At the hybrid DFT (HSE06) level, a neutral S vacancy in Zn4STe3 [Amm2] (32-atom cell) shows an average outward relaxation of the first-neighbor shell around the defect of 0.029 angstrom and a largest atomic shift in the host crystal of 0.662 angstrom. At the DFT (r2SCAN) level, neutral Sn(Ti) in TiTaSn4 [I4/mcm, tetragonal] (24 atoms per supercell) shows an average outward relaxation of the first-neighbor shell around the defect of 0.087 angstrom and a largest atomic shift in the host crystal of 0.128 angstrom. At the DFT (PBEsol) level, a neutral As-on-Ga antisite (site 3 of 7) in Ga7AlAs8 [Cm] (48-atom cell) shows an average outward relaxation of the first-neighbor shell around the defect of 0.128 angstrom and a largest atomic shift in the host crystal of 0.145 angstrom. According to DFT (r2SCAN), a neutral Cd-on-Zn antisite (site 5 of 5) in MgCd2Zn5O8 [Pm] (32-atom cell) has an average outward relaxation of the first-neighbor shell around the defect of 0.173 angstrom and a largest atomic shift in the host crystal of 0.300 angstrom.